{"formula": "hexagonal GaN", "case": "Mn(Ga), net spin 4 μB at charge 0 and 5 μB at charge -1", "xc": "DD-r2SCAN", "remark": "from an extrapolated curve; such barriers missed their lab check, and real ones can be far lower", "classical activation energy for hole capture at charge -1, from the CC diagram [eV]": 0.55}
{"formula": "m-HfO2", "case": "vanadium-for-hafnium substitution, net spin 1 μB at charge 0 and 2 μB at charge -1", "xc": "DD-r2SCAN", "remark": "the host also self-traps holes; from an extrapolated curve; such barriers missed their lab check, and real ones can be far lower", "classical activation energy for hole capture at charge -1, from the CC diagram [eV]": 0.64}
{"formula": "sapphire (Al2O3)", "case": "P(Al), net spin 1 μB at charge +1 and 0 μB at charge 0", "xc": "r2SCAN", "remark": "one charge is never the lowest (negative U); such barriers missed their lab check, and real ones can be far lower", "classical electron trapping barrier from configuration-coordinate potential energy curves, defect charge +1 before capture [eV]": 0.41, "Marcus barrier for electron capture in charge state +1 [eV]": 0.44, "classical activation energy for hole capture at charge 0, from the CC diagram [eV]": 0.90, "Eb (Marcus), hole capture, q = 0 [eV]": 0.56}
{"formula": "beta-Si3N4", "sg": "P63/m", "case": "vanadium (V, which isn't a vacancy) on Si's site, net spin 1 μB at charge 0 and 2 μB at charge -1", "xc": "DD-r2SCAN", "remark": "such barriers missed their lab check, and real ones can be far lower", "classical activation energy for hole capture at charge -1, from the CC diagram [eV]": 1.53, "Eb (Marcus), hole capture, q = -1 [eV]": 1.34}
{"formula": "low quartz (SiO2)", "case": "vanadium-for-silicon substitution, net spin 0 μB at charge +1 and 1 μB at charge 0", "xc": "HSE06", "remark": "such barriers missed their lab check, and real ones can be far lower", "classical activation energy for hole capture at charge 0, from the CC diagram [eV]": 0.63, "Eb (Marcus), hole capture, q = 0 [eV]": 0.54}
{"formula": "beta-Ga2O3", "case": "C(O), on the O site with 3 Ga neighbours at a mean 1.91 Å, net spin 0 μB at charge +2 and 1 μB at charge +1, in a metastable form at charge +1", "xc": "r2SCAN", "remark": "one charge is never the lowest (negative U); such barriers missed their lab check, and real ones can be far lower", "classical electron trapping barrier from configuration-coordinate potential energy curves, defect charge +2 before capture [eV]": 0.00, "Marcus barrier for electron capture in charge state +2 [eV]": 0.00}
{"formula": "4H-SiC", "case": "V(C)–V(Si) complex, on the hexagonal site of Si and the quasi-cubic site of C, net spin 2 μB at charge 0 and 1 μB at charge -1, in a metastable form at charge -1", "xc": "r2SCAN", "remark": "the spin is unsure; from an extrapolated curve; such barriers missed their lab check, and real ones can be far lower", "classical electron trapping barrier from configuration-coordinate potential energy curves, defect charge 0 before capture [eV]": 0.38}
{"formula": "diamond cubic Si", "sg": "Fd-3m", "case": "N on Si's site, net spin 0 μB at charge +1 and 1 μB at charge 0", "xc": "r2SCAN", "remark": "the carrier changes its orbital on the way; from an extrapolated curve; such barriers missed their lab check, and real ones can be far lower", "classical activation energy for hole capture at charge 0, from the CC diagram [eV]": 0.10, "Eb (Marcus), hole capture, q = 0 [eV]": 0.02}
{"formula": "zinc-blende SiGe", "sg": "F-43m", "case": "Cd on Si's site, an ordered alloy, net spin 1 μB at charge -1 and 0 μB at charge -2", "xc": "r2SCAN", "remark": "less sure for a partly filled level; the carrier changes its orbital on the way; such barriers missed their lab check, and real ones can be far lower", "classical electron trapping barrier from configuration-coordinate potential energy curves, defect charge -1 before capture [eV]": 0.25, "Marcus barrier for electron capture in charge state -1 [eV]": 0.52, "Eb (Marcus), hole capture, q = -2 [eV]": 0.80}
{"formula": "ZnGaInO4", "sg": "P2/m, #10", "case": "V(O)–V(Zn) complex, with its cations ordered, on the O site with 2 Ga + 2 Zn neighbours at a mean 1.99 Å, net spin 0 μB at charge +2 and 1 μB at charge +1, in a metastable form at charge +1", "xc": "HISS", "remark": "one charge is never the lowest (negative U); such barriers missed their lab check, and real ones can be far lower", "classical activation energy for hole capture at charge +1, from the CC diagram [eV]": 0.76}
{"formula": "monoclinic ZrO2", "sg": "P2_1/c, #14", "case": "Si(Zr), net spin 1 μB at charge -1 and 0 μB at charge -2", "xc": "r2SCAN", "remark": "a lower electronic state was found; one charge would lose its carrier to a band; such barriers missed their lab check, and real ones can be far lower", "classical electron trapping barrier from configuration-coordinate potential energy curves, defect charge -1 before capture [eV]": 0.23, "Marcus barrier for electron capture in charge state -1 [eV]": 0.22}